Simulation summary

When WNi14Ga (P4/mmm) is calculated with DFT (r2SCAN), the density of states within about 0.4 eV of the Fermi level is 0.967 states/eV per atom, the spin polarisation near the Fermi level is -59.64 % and the largest spin moment on one atom is 0.967 μB. When TaV₂Pt (Ama2) is calculated with DFT-PBEsol, the calculated band gap is 0.00 eV. We ran EV93 on a (100)-oriented surface of SrO₂ (Cmcm) (thickness t = 12.9 Å) and found that its electron affinity is 1.58 eV. When a P-for-S substitution (site 2 of 8) in TiMo₂VS₈ (P3m1) (1 out of 24) is calculated with PBEsol+DMFT, the largest lasting moment of a d shell in the paramagnet is 0.529 μB and the largest instantaneous moment of a d shell is 1.832 μB. We ran DFT (r2SCAN) on a neutral vacancy on the Mo sublattice (14-fold site) in Ta₂Mo₃ (I4/mmm) (supercell of 25 atoms) and found that its density of states within about 0.4 eV of the Fermi level is 0.677 states/eV per atom. When a neutral vacancy on the Al sublattice (site 8 of 8) in TiMo₂Al₈ (Cm) (supercell of 33 atoms) is calculated with hybrid DFT (HSE06), the density of states within about 0.4 eV of the Fermi level is 0.259 states/eV per atom. We ran DFT-PBEsol on ordered HfSi₀.₅Ge₀.₅O₄ (I4̄m2) and found that its formation energy is -3.00 eV per atom. We ran hybrid DFT (HSE06) on a substitutional Bi atom in hexagonal-diamond Ge (P6₃/mmc) (1 out of 48) (remark: doubtful: it includes the strain energy of another functional's geometry) and found that its substitution energy is 1.50 eV.